HSE06 hybrid DFT run on monoclinic HfO2 [P21/c], Nb on Hf's site next to interstitial F, charge -2, spin 1, about C1 symmetry, nucleus: Hf with 7 O at 2.03 to 2.35 Å and 1 F at 2.27 Å, 3.38 Å from the atom with the most spin (remark: hardly checked against measurements for such a metal; the isotropic part lacks core polarization) finished: A_iso(¹⁷⁷Hf) = 5.19 MHz, ¹⁷⁷Hf dipolar HFC A_dip (A∥ = A_iso + 2A_dip) = -0.15 MHz